First-principles data

| Compound | Symmetry | Method | Magnetic moment [μB per atom] |
|---|---|---|---|
| Al2H3F3 | R32, rhombohedral | r²SCAN | 0.00 |
| LiLa2VO6 | P-1, triclinic | r²SCAN | 0.00 |